Calculated properties

With harmonic transition-state theory on rev-vdW-DF2, we obtain for the reaction Mo(cyclo[CCHCHCHCHCH])* → Mo* + cyclo[CCHCHCHCHCH]* on Mo(321) precovered with 7.2 C per nm² (1.11 nm² cell) (remark: this method missed its lab check on clean surfaces' barriers; the surface itself rearranges; the layer rearranges into a higher form than its reference, and a lower one may exist; the barrier may be far too high, as the path may not begin at the reactant's lowest pose) a 200 °C forward rate constant, log10(k/s⁻¹) of -6.1, a 300 °C forward rate constant, log10(k/s⁻¹) of -2.6 and a 400 °C forward rate constant, log10(k/s⁻¹) of -0.2.
Calculations on the intermediate species in Al–N bond rupture via HBr attack on Al(OH)2(H2O)-NH2 (a molecular model of AlN) in aqueous medium (3 further explicit waters, etchant at 1 mol/L, its parts already together, a path on which the metal first binds the new group; at this point: with the bond whole and a new group other than water on the metal) with ωB97M-V/SMD//B3LYP-D4 yield a bond order (Wiberg) of the Al–N linkage to the departing fragment of 0.40, a charge of the central Al in Knizia's intrinsic atomic orbital scheme of 1.38 e, an IAO atomic charge on the departing N atom of -0.82 e and a WBI(Al–Br, new bond) of 0.53.
Calculations on the reactant complex of the gas-phase ligand exchange Pt(MeCp)(CH3)3 + Al(C2H5)3 → Pt(C2H5)(MeCp)(CH3)2 + Al(C2H5)2(CH3) (2S+1 = 1) with PBE0-D3(BJ)//ωB97X-D3(BJ) (remark: not checked against measurements) yield an enthalpy change from the free reactants at 298 K of -16.4 kJ/mol.
With HSE06 on r2SCAN+rVV10 geometries, we obtain for (Mg, Sb) co-doped anatase TiO2 (1 Mg_Ti + 2 Sb_Ti in 16 f.u.) (space group C2, fully optimized lattice, most stable atomic arrangement found) (remark: not checked against measurements) a computed energy band gap of 3.94 eV.
Calculations on vanadium (V, which isn't a vacancy) on In's site in bixbyite In2O3 (space group Ia-3) (charge +1, spin 1/2, on the In site with 6 O at a mean 2.19 Å, about C2 symmetry, nucleus: In with 6 O at 2.11 to 2.26 Å, 3.83 Å from the atom with the most spin, mean of 2 alike) with PBEsol on HSE06 geometries yield a quadrupolar coupling constant CQ of ¹¹⁵In of -148 MHz and a net spin within the atom's Voronoi cell of 0.002 electrons.
With RPBE, we obtain for diffusion of Mo along the Ru(0001)–TiN(111) coincidence boundary, TiN being Ti-terminated (commensurate 16:13 interface supercell, rotated 13.9°, TiN strained 0.3%/0.3%) (remark: the same calculation in r2SCAN missed its lab check; an idealized interface) a ΔE for moving the solute from its most stable bulk Ru site to the segregation site (negative = downhill) of -0.09 eV.
With DFT-r2SCAN, we obtain for C at a vacancy of Au near Au on Al's site in AuAl (space group P2_1/m, #11) (replacing one 2e Al atom whose nearest neighbor is Au at 2.61 Å, cell with β = 92°) (remark: may depend on the cell's size) a defect relaxation volume (240-site supercell) of 3.1 Å³, a d_min(defect–Al) of 1.91 Å and a Bader charge of the C defect atom of -2.32 e.
With DFT-r2SCAN, we obtain for Cr migration by the vacancy mechanism in Ta (space group Im-3m) (path: the lowest for long-range travel, on Ta's site, paired with a vacancy of Ta) an Em of 1.10 eV.